Q: What does optB86b-vdW give for TaHSe₂ (No. 160)?
A: The V/N is 16.9 Å3/atom.

Q: What does r2SCAN give for defect chalcopyrite HgAl₂S₄ (remark: without LO-TO splitting)?
A: The highest Γ-point phonon frequency is 453 1/cm.

Task: estimate the PBEsol result for rhombohedral BaTiO3 (R3m).
Answer: ε(0) 57.1
In the lab, it shows a static permittivity of 500 (trigonal, 173 to 203 K, approximate, below 1e8 Hz).

Task: estimate the r2SCAN result for Sc2BiAs (R-3m).
Answer: density 6.56 g/cm3, decomposition energy ΔEd (compound minus competing phases) 26 meV per atom and total density of states (TDOS) at EF 0.18 per eV per atom

Q: What does r2SCAN+rVV10 give for Cs₂Cd₂BiSb (No. 25)?
A: The formation enthalpy is -0.46 eV atom⁻¹.

Q: What does r2SCAN give for PbSnS₂ (No. 166)?
A: The V/N is 25.6 Å3/atom.

Q: What does r2SCAN, static, by perturbation theory give for TaSbO4 (Pna21)?
A: The static powder d_eff is 3.48 pm/V and the largest static nonlinear optical coefficient d for parallel polarisations is 5.50 pm/V.

Q: What does HSE06 give for Tl₄WMoO₈ (No. 1)?
A: The theoretical E_gap is 3.98 eV.

Task: estimate the HSE06 result for Ca₂Sb (No. 139).
Answer: theoretical E_gap 0.43 eV

Q: What does HSE06+D3 give for MoO₃ (No. 4)?
A: The ε(0) is 17.1.
Experiment gives MoO3 (Pnma) a static permittivity of 20 (300 K, average over directions).

Task: estimate the HSE06 result for γ-MgH₂.
Answer: theoretical E_gap 4.74 eV

Q: What does r2SCAN give for ScIr₃B (No. 221)?
A: The electrical resistivity of a square nanowire 8 nm wide at 300 K (r2SCAN) is 47.2 micro-ohm cm.

Task: estimate the r2SCAN result for Pb₂SbTe (No. 123).
Answer: formation enthalpy -0.20 eV atom⁻¹

Task: estimate the r2SCAN+D4, from the optical spectrum result for HfGeTe (No. 129).
Answer: plasma frequency of the conduction electrons 3.65 eV

Task: estimate the G₀W₀@r2SCAN result for Na₄CaBi₂ (No. 166) (start: r²SCAN).
Answer: minimum direct band gap Eg (G0W0 on r2SCAN) 0.82 eV and difference between the direct and fundamental band gaps (G0W0 from r2SCAN) 0.07 eV

Task: estimate the r2SCAN+rVV10 result for RbVTeO₆ (No. 46).
Answer: theoretical E_gap 2.32 eV